DFT results

[r2SCAN] Sc4IrAg3 (space group R-3m): permittivity at 633 nm (ε1) = -3.0, permittivity at 633 nm (ε2) = 9.5
[r2SCAN] Ni₃Zn₂Sn₂ (space group No. 160): permittivity at 633 nm (ε1) = -1.6, permittivity at 633 nm (ε2) = 11
[r2SCAN] YHfPd₄Al₂ (space group No. 187): permittivity at 633 nm (ε1) = -2.5, permittivity at 633 nm (ε2) = 9.1
[r2SCAN] CaMg₅Ni₂ (space group No. 71): permittivity at 633 nm (ε1) = -8.8, permittivity at 633 nm (ε2) = 18
[r2SCAN] NbPd₂Pt (space group No. 59): permittivity at 633 nm (ε1) = 11, permittivity at 633 nm (ε2) = 30
[r2SCAN] MgRh₂Cu (space group No. 123): permittivity at 633 nm (ε1) = -7.7, permittivity at 633 nm (ε2) = 14
[r2SCAN] Sc5TiCu6 (space group Immm): permittivity at 633 nm (ε1) = -2.8, permittivity at 633 nm (ε2) = 8.7
[r2SCAN] Mg₂Rh₂Ge₃ (space group No. 12): permittivity at 633 nm (ε1) = 2.6, permittivity at 633 nm (ε2) = 16
[r2SCAN] BaRh (space group No. 62): permittivity at 633 nm (ε1) = 4.6, permittivity at 633 nm (ε2) = 20
[r2SCAN] MgPdAgGe (space group No. 216): permittivity at 633 nm (ε1) = 5.9, permittivity at 633 nm (ε2) = 15
[r2SCAN] CaPdZn₂Ge (space group No. 44): permittivity at 633 nm (ε1) = -8.3, permittivity at 633 nm (ε2) = 13
[r2SCAN] ordered IrGa₀.₈Al₀.₂ (space group No. 123): permittivity at 633 nm (ε1) = 1.4, permittivity at 633 nm (ε2) = 17
[r2SCAN] Th₂In (space group No. 140): permittivity at 633 nm (ε1) = -13, permittivity at 633 nm (ε2) = 27
[r2SCAN] Pt₃Tl₂ (space group No. 194): permittivity at 633 nm (ε1) = 3.0, permittivity at 633 nm (ε2) = 37
[r2SCAN] TiRh₂Al₈ (space group No. 71): permittivity at 633 nm (ε1) = 8.1, permittivity at 633 nm (ε2) = 21
[r2SCAN] HfPd₂Zn₂ (space group No. 15): permittivity at 633 nm (ε1) = -2.2, permittivity at 633 nm (ε2) = 22
[r2SCAN] MgIr₃B (space group No. 166): permittivity at 633 nm (ε1) = -5.4, permittivity at 633 nm (ε2) = 20
[r2SCAN] Cu₇Ag (space group No. 12): permittivity at 633 nm (ε1) = -11, permittivity at 633 nm (ε2) = 7.5
[r2SCAN] Nb₁₃Ru₃ (space group No. 38): permittivity at 633 nm (ε1) = -8.5, permittivity at 633 nm (ε2) = 30
[r2SCAN] Ti₃AsN₂ (space group No. 194): permittivity at 633 nm (ε1) = -12, permittivity at 633 nm (ε2) = 18
[r2SCAN] YCuAl₂ (space group No. 166): permittivity at 633 nm (ε1) = 0.74, permittivity at 633 nm (ε2) = 20
[r2SCAN+rVV10] Ba₂Ni₂Si (space group No. 166): permittivity at 633 nm (ε1) = -0.91, permittivity at 633 nm (ε2) = 12
[r2SCAN] half-Heusler HfRuSb: permittivity at 633 nm (ε1) = 5.1, permittivity at 633 nm (ε2) = 12
[r2SCAN] ε-Hf₃N₂: permittivity at 633 nm (ε1) = -1.1, permittivity at 633 nm (ε2) = 16